First-principles data

Formula; Case; Theory; Remark; Energy of substitution with Pd and Ta chemical potentials taken from the bulk elements [eV]
Pd on Ta's site in amorphous Ta4N5; mean over sites; PBEsol on r2SCAN geometries; "not checked against measurements; a learned potential made the glass"; 2.18